According to GGA-PBE, tetragonal SrLaAsTe (P4/mmm) has a density ρ of 5.35 g/cm^3, an energy relative to competing phases of 118 meV per atom and a cohesive energy per atom of 4.35 eV per atom.
According to r²SCAN, ThAl2 (I41/amd) has a density ρ of 6.71 g/cm^3, an energy relative to competing phases of -58 meV per atom, a cohesive energy per atom of 4.88 eV per atom and a N(E<sub>F</sub>) of 0.10 per eV per atom. In experiments on ThAl2 (P6/mmm), the density is 6.822 g/cm³ (X-ray density).